Calculated properties

Q: What does r²SCAN+rVV10 give for BaIrSi in No. 129?
A: The calculated band gap is 0.00 eV.

Q: What does G0W0@r²SCAN give for chalcostibite CuS2Sb in No. 62 (structure from r2SCAN with the rVV10 vdW correction)?
A: The calculated band gap is 1.60 eV.
When it is measured, the band gap is 1.5 eV (direct, p-type).

Task: estimate the r²SCAN+rVV10 result for Ag2CaF6 in No. 2.
Answer: calculated band gap 1.09 eV

Q: What does GW (G0W0@r²SCAN) give for AlMnSi in No. 107?
A: The calculated band gap is 0.82 eV.